Simulation summary

With ωB97M-V//ωB97X-D3(BJ), we obtain for the gas-phase dissociative electron attachment e⁻ + Cp → C5H4 (SMILES [C]1C=CC=C1) + H⁻ (parent molecule: cyclopentadienyl radical) (remark: not checked against measurements) a thermodynamic energy threshold E_thr at 0 K of 4.08 eV.
With optB88-vdW//rev-vdW-DF2, we obtain for *CH3NCH → *CH2NCH + *H on theta-CuAl2(001) (Al-terminated) (remark: not checked against measurements) an energy change of the surface reaction, each species adsorbed on its own of 0.37 eV.
Calculations on the etch step (*O)Si(CH3)3 + HCl(g) → (*O)SiCl(CH3)2 + CH4(g) (HCl replacing CH3) on α-cristobalite SiO2(101) surface with 2.4 trimethylsiloxy groups/nm² and 2.4 OH/nm² (cell area 1.63 nm²) with transition-state theory on RPBE//r²SCAN+rVV10 (remark: r2SCAN+rVV10 missed its lab check on barriers) yield a lg(r/s⁻¹) per free surface site at 25 °C, starting from the gas at a pressure of 1 Torr of -27.8, a lg(r/s⁻¹) per free surface site at 250 °C, starting from the gas at a pressure of 1 Torr of -14.9 and a lg(r/s⁻¹) per free surface site at 600 °C, starting from the gas at a pressure of 1 Torr of -8.0.
Calculations on OH⁻ attack on SiH3-Br in water leading to Si–Br cleavage (extra explicit H2O: 3, etchant: 1 mol/L, pathway: direct, no adduct) with r²SCAN-D4/SMD//B3LYP-D4 (remark: this method missed its lab check; rough, as its top isn't a saddle) yield an overall free-energy barrier ΔG‡ (25 °C, largest climb from the reactants or any earlier minimum) of 29.1 kJ/mol and a base-10 logarithm of the per-bond Eyring rate in s⁻¹ at 25 °C and an etchant concentration of 1 mol L⁻¹ of 7.7.
With optB88-vdW//rev-vdW-DF2, we obtain for the reaction Mo(C6H6)2* → Mo(cyclo[CCHCHCHCHCH])(C6H6)* + H* on Mo(110) precovered with 11.4 O per nm² (A = 1.75 nm²) (remark: this method puts whole depositions too far uphill; includes a transfer of charge that depends on the cell, and is probably overstated; the layer rearranges into a higher form than its reference, and a lower one may exist; the layer has a lower arrangement that the search missed) an energy change of the surface reaction, each species adsorbed on its own of -1.15 eV.
Calculations on attack by H3PO4(aq) on the SiON model cluster Si(NH2)(OH)2-OSiH3 with rupture of the Si–O bond (plus 3 explicit H2O, etchant conc. 1 M, proceeding associatively) with PBE0-D3(BJ)/SMD//B3LYP-D4 (remark: this method missed its lab check; probably overstates the barrier, as another protonated group would leave first) yield an overall free-energy barrier ΔG‡ (25 °C, largest climb from the reactants or any earlier minimum) of 67.6 kJ/mol and a base-10 logarithm of the per-bond Eyring rate in s⁻¹ at 25 °C and an etchant concentration of 1 mol L⁻¹ of 0.9.
Calculations on the reaction HCOOH* + O* → HCOO* + OH* on Ru(0001) precovered with 11.8 O per nm² (1.02 nm² cell) with rev-vdW-DF2 (remark: this method missed its lab check on clean surfaces' barriers) yield an activation energy relative to the separately adsorbed reactants of 0.65 eV, a reverse reaction barrier with respect to separately adsorbed products of 0.76 eV and a transition-state energy relative to that on the clean surface, both referenced to the gas phase of 1.60 eV.
Calculations on (cyclopentadienyl)tris(dimethylamido)hafnium adsorbed on a full inhibitor layer of butyltrihydroxysilane (bound by Si(nBu)(OH)3 + NH2* → SiC4H11O3* + NH3; 3.4 per nm²), less one molecule per cell, on NH2/NH-terminated amorphous Si3N4 (4.3 NH2/nm², 4.3 NH/nm²) (supercell area of 1.16 nm²) with optB88-vdW//r²SCAN+rVV10 (remark: not checked against measurements; one patch of a glass that a learned potential made; the reference layer relaxed to a lower form; the slab has a lower form) yield a ΔE_ads for the molecularly adsorbed state (negative = stable) of -1.55 eV.
Calculations on the reaction C2H3O2* + H2O → AcOH + OH* at a full inhibitor layer of acetic acid (bound by AcOH + OH* → C2H3O2* + H2O; 5.6 per nm²) on Cu2O(100) slab with 5.6 bridge-bonded OH per nm² (native Cu oxide model) (10 Pa gas pressure, 1.43 nm² cell) with transition-state theory on r²SCAN+rVV10 (remark: this method missed its lab check on layers' densities and losses; the reference surface relaxed to a lower form; the top comes before the co-reactant splits) yield an Arrhenius activation energy of the reaction from the adsorbed state at 250 °C of 0.79 eV, a lg(A/s⁻¹) for the forward reaction of the adsorbed reactant, T = 250 °C of 12.4, a log10 k_fwd (k_fwd in s⁻¹, adsorbed reactant) at 250 °C of 4.8, a log10 of the rate constant of the reverse reaction in s⁻¹ at 250 °C of 4.0 and a log10 of the reactive sticking probability at 250 °C of -8.1.
With r²SCAN-D4//ωB97X-D3(BJ), we obtain for gaseous Zr(NH2)3⁻ (singlet, anion of: triamidozirconium) an electronic energy difference (triplet minus singlet) of 0.36 eV.
Calculations on the reaction Hf(N(CH3)2)* → Hf* + N(CH3)2* on Si-terminated HfSi(210) (axes b < c < a) with harmonic transition-state theory on rev-vdW-DF2 (remark: this method missed its lab check on barriers) yield a base-10 logarithm of the forward reaction rate constant in s⁻¹ at 200 °C of -3.1, a base-10 logarithm of the forward reaction rate constant in s⁻¹ at 300 °C of -0.2, a base-10 logarithm of the forward reaction rate constant in s⁻¹ at 400 °C of 1.8 and a log10 of the site-normalized backward rate constant in s⁻¹ at unit coverages, 300 °C of 8.0.
Calculations on Ni on graphene (one adsorbed atom) with r²SCAN+rVV10 (remark: this method missed its lab check on metal adatoms) yield an E_ads (vs. isolated atom, negative = bound) of -1.187 eV.